crystal  space group  case  functional  result
Zr3GeO8  I-42m  Li-on-Zr substitution (LiZr) (8-fold site), 1 in 6  optB86b-vdW  net magnetic moment of the simulation cell (spin only) 3 μ_B; largest local magnetic moment (spin contribution) 0.442 μ_B
CoPd  -  (0001) film, about 8 Å thick ({111} on the underlying cubic axes)  r2SCAN meta-GGA  work function Φ 4.87 eV
MgMoN2  P63/mmc  Ca substituting for Mg, 1 in 8  TASK  calculated widest band gap in the vicinity of the Fermi level 0.818 eV; calculated energy separation between the highest filled and lowest empty states 0.818 eV
HfZr3TiN5  I4mm  -  DFT (PBEsol)  c33 583.9 GPa; c44 132.7 GPa; Poisson's ratio (Voigt–Reuss–Hill average) 0.241